Calculated properties

## orthorhombic Ga6AlP4As3 (Imm2, #44), As_Ga[0] (site 2 of 6), simulation box of 28 atoms
r2SCAN results
calculated maximum gap around the Fermi energy: 0.279 eV
calculated HOMO-LUMO energy gap ΔE_HL: 0.000 eV

## orthorhombic NiPt3Ge2 (Pmc2_1, #26)
r2SCAN results
atomic volume: 15.0 Å³/atom

## tetragonal Pb4CdS5 (I4, #79), (110) slab, film 6.5 angstroms in thickness
TM results
remark: doubtful: it includes the strain energy of another functional's geometry
surface energy per unit area: 0.32 J m⁻²

## orthorhombic TiMoAl4 (Imma, #74), (110) slab, film 8.2 angstroms in thickness
HSE06 results
net spin moment: 0.13 Bohr magnetons per atom

## rhombohedral zirconium ditelluride (R-3m, #166), two-dimensional (2D) nanosheet, thickness of 4 layers
rVV10 results
cleavage energy: 0.40 J m⁻²

## trigonal CrFe3Sb4 (P-3m1, #164), (10-10) slab, film 10.2 angstroms in thickness
r2SCAN results
remark: doubtful: it includes the strain energy of another functional's geometry
surface energy per unit area: 0.86 J m⁻²

## TiVAl2 (I4/mmm), neutral Ti-on-V antisite, 36-atom cell
rev-vdW-DF2 results
N(E) within ~0.4 eV of E_F: 0.742 states/eV per atom

## rhombohedral Ca2Rh3Zn (R-3m, #166), V_Zn[0], 24-atom cell, chemical potentials of the pure elements
PBEsol results
E_f: 2.39 eV

## rhombohedral Ba6Ni5O15 (R32, #155), Y_Ba (8-fold site), sublattice concentration 1/6
M06-SX results
calculated maximum gap around the Fermi energy: 3.139 eV
calculated HOMO-LUMO energy gap ΔE_HL: 3.139 eV
net spin magnetization integrated over the cell: 5 Bohr magnetons
highest spin magnetic moment among all atomic sites: 1.999 Bohr magnetons

## monoclinic PdAgO2 (P2/m, #10)
MACE-MPA-0+D3(BJ) (machine-learned potential) results
atomic volume: 13.3 Å³/atom

## cubic Sc2RuCo (Fm-3m, #225), (110) slab, film 11.0 angstroms in thickness
HSE06 results
work function φ: 3.79 eV

## monoclinic Ba6PtS5 (C2/m, #12)
r2SCAN results
lattice parameter a: 7.862 Å
lattice parameter b: 13.62 Å
unit cell dimension c: 7.864 Å

## hexagonal CaYPt4In2 (P-6m2, #187), (11-20) slab, film 6.8 angstroms in thickness
HSE06 results
remark: doubtful: it includes the strain energy of another functional's geometry
surface energy per unit area: 1.15 J m⁻²

## orthorhombic Rb4AuBr3 (Cmmm, #65), V_Rb[0] (next to 1 Au and 5 Br), simulation box of 32 atoms
PBEsol results
net spin magnetization integrated over the cell: 1 Bohr magnetons
highest spin magnetic moment among all atomic sites: 0.259 Bohr magnetons

## monoclinic SrZn2Sn2 (P2_1/m, #11), (010) slab, film 4.5 angstroms in thickness
r2SCAN results
surface energy per unit area: 0.65 J m⁻²

## monoclinic YCuSTe (P2_1/c, #14)
r2SCAN results
calculated minimum direct band gap: 0.715 eV

## cubic CoPt7 (Fm-3m, #225)
PET-OMat-S (machine-learned potential) results
Voigt–Reuss–Hill shear modulus: 62.99 GPa
modulus of elasticity (Hill average): 172.6 GPa
elastic tensor component C11: 276.9 GPa
elastic tensor component C12: 194.4 GPa
elastic tensor component C44: 83.70 GPa
maximum zone-centre phonon frequency ω_max of the modelled cell: 193.8 cm^-1

## tetragonal MgNiP (P4/nmm, #129), Al_Mg, sublattice concentration 1/16
PBEsol+DMFT results
highest long-lived on-site d-electron moment in the paramagnetic (PM) phase: 0.082 Bohr magnetons
largest instantaneous d-shell moment m_inst: 0.949 Bohr magnetons

## LaInO3 (P63/mmc), Sr substituting for La, 1 in 6
DD-r²SCANH results
remark: doubtful: the k-mesh, or the interpolation on it, may be too coarse
calculated maximum gap around the Fermi energy: 3.664 eV
calculated HOMO-LUMO energy gap ΔE_HL: 0.487 eV

## rhombohedral Ti2Nb2C3N (R-3m, #166), (11-20) slab, film 7.7 angstroms in thickness
r2SCAN results
N(E) within ~0.2 eV of E_F: 0.346 states/eV per atom

## tetragonal Na2AgAsS4 (I-4, #82), (100) slab, film 7.0 angstroms in thickness
TASK results
ionisation energy: 6.08 eV

## trigonal Cd4Hg2Se5Te (P3m1, #156), Ga_Hg (site 2 of 2), sublattice concentration 1/6
Hartree-Fock results
remark: doubtful
net spin magnetization integrated over the cell: 0.000 Bohr magnetons
highest spin magnetic moment among all atomic sites: 0.000 Bohr magnetons

## monoclinic AuAsTe (C2/m, #12), (001) slab, film 13.1 angstroms in thickness
SCAN+rVV10 results
remark: doubtful: it includes the strain energy of another functional's geometry
surface energy per unit area: 0.36 J m⁻²

## TeS (P212121)
r²SCAN+D3(BJ) results
lattice parameter a: 6.636 Å
lattice parameter b: 7.487 Å
unit cell dimension c: 10.46 Å

## RhAl8 (I4/mmm), (001) surface, 7.9 Å film
rev-vdW-DF2 results
work function φ: 4.53 eV

## trigonal Ta3TiC2Sn2 (P3m1, #156), (11-20) slab, film 6.4 angstroms in thickness
HSEsol+SOC results
work function φ: 4.16 eV

## triclinic ordered ZnLuAl0.5Ga0.5SeTe3 (P1, #1)
r2SCAN results
harmonic average of the effective mass of holes over crystal directions: 0.786 m_0
ΔH_mix relative to ZnLuAlSeTe3 (P1) and ZnLuGaSeTe3 (P1): -0.020 meV per atom

## monoclinic ordered YSc2PAs1.5Sb0.5 (Cm, #8)
HSE06 results
formation energy per atom: -1.57 eV atom⁻¹

## tetragonal Ba10Bi4O3 (I4/mmm, #139), Pb_Bi (9-fold site), sublattice concentration 1/8
vdW-DF3-opt2 results
remark: doubtful: it includes the strain energy of another functional's geometry
substitutional energy: 0.79 eV

## rhombohedral Cs3RhF6 (R-3, #148), Rh_i[0], 30-atom cell, chemical potentials of the pure elements
SevenNet-l3i5 (machine-learned potential) results
E_f: 3.65 eV

## BaCa2Sn (Cmcm), (001) surface, 13.5 Å film
rev-vdW-DF2 results
work function φ: 2.50 eV

## tetragonal Mg4Au3Ga (P4/mmm, #123), (110) slab, film 11.6 angstroms in thickness
PET-OMat-S (machine-learned potential) results
surface energy per unit area: 0.74 J m⁻²